r²SCAN run on reduced-density amorphous InGaZnO4 (ρ = 5.24 g cm⁻³), O atom (bonded to 1 In, 1 Ga and 1 Zn; 3.36 Å from the defect) at interstitial H (charge +1; as a hydroxyl; nearest metals Ga at 2.4 Å, Ga at 2.5 Å, Ga at 2.5 Å, Ga at 2.6 Å and Zn at 2.8 Å) (remark: such values missed their lab check; a learned potential made the glass; the sign means little, as η is near 1) finished: ¹⁷O C_Q = 4.14 MHz, EFG asymmetry parameter η = 0.94